First-principles data

Q: What does MS1 give for C3N2H4I (C2/m)?
A: The electron effective mass is 2.00 m_e.

Task: estimate the MACE-MPA-0 (machine-learned potential) result for a neutral zinc-on-copper antisite defect in intermetallic Ru2CuZn9 (P4/mmm) (48-atom supercell, elemental reference states).
Answer: E_form 0.14 eV

Q: What does HSE06 give for a (001) slab of intermetallic Hf2Ta3 (C2/m) (thickness t = 14.5 Å) (remark: doubtful: it includes the strain energy of another functional's geometry)?
A: The surface energy γ is 2.25 J m-2.

Task: estimate the EAM (force field) result for a (110) slab of intermetallic Ti3Mo (Imma) (thickness t = 4.5 Å) (remark: doubtful).
Answer: surface energy γ 1.51 J m-2